First-principles data

formula; space group; functional; remark; result
Be3 Hg1 S2 Se2; Fmm2; r2SCAN; -; CBM effective mass 0.29 m₀
C4 Mo1 Ti6 Zr1; R3m; SevenNet-l3i5 (machine-learned potential); -; bulk modulus B0 130 GPa
C4 Hf1 Ta1 W4; P2/m; PBEsol; -; formation energy per atom -0.37 eV per atom
BaTe; P63/mmc; r2SCAN; without LO-TO splitting; top zone-centre optical mode 117 cm^-1
KTaO3; R-3; PBEsol; doubtful; lowest zone-center optical phonon frequency (negative if imaginary) 94.91 cm^-1
Au3 Ta1; P4/mmm; SCAN; -; V/N 17.0 A^3/atom
VTa2NbC4; Pmmm; PET-OMAD-S (machine-learned potential); -; lowest zone-center optical phonon frequency (negative if imaginary) 45.37 cm^-1
Br1 Ca1 Cl2 Cs1; P4/mbm; PBEsol+D3(BJ); -; computed band-gap energy 5.05 eV